DFT results

Crystal & Space group & Case & Theory & Remark & ²⁷Al isotropic hyperfine coupling constant [MHz] & Axial hyperfine coupling constant b of ²⁷Al with A∥ = a + 2b [MHz] \\
\hline
alpha-aluminum(III) oxide & R$\bar{3}$c & $\mathrm{Si_{Al}}$ center, charge 0, spin 1/2, about C3 symmetry, nucleus: Al with 6 O at 1.84 to 1.98 Å, 3.37 Å from the atom with the most spin, mean of 3 alike & HSE06 & this charge is never the stable one; the isotropic part lacks core polarization & 13.8 & 0.92 \\